Computed values

Crystal, Space group, System, Method, Result
HgAsP₃, No. 156, -, r²SCAN+rVV10, density 5.25 g/cm³; energy above competing phases 66 meV/atom; cohesive energy 2.82 eV/atom
PbSb₃OSe₄F, No. 12, -, HSE06+D3, formation energy -0.8 eV/atom
YAlSi, P-6m2, (0001) surface, DFT-r2SCAN, surface energy 1.4 J/m2
MgP₄Te, No. 31, -, r²SCAN+rVV10, volume 23 Å³/atom